Q: What does HSE06-D3(BJ)//r2SCAN+rVV10 give for the reaction Hf* + 4 F* + 3 H(Me2amd)(g) → Hf vacancy + HfF(Me2amd)3(g) + 3 HF(g) (Me2amd = N,N'-dimethylacetamidinate) at a top Hf atom (originally bonded to 6 F) on HfF4 surface with (-111) orientation (1.78 nm^2 surface supercell) (remark: r2SCAN+rVV10 missed its lab check on which materials etch)?
A: The total reaction energy per atom removed is 3.92 eV.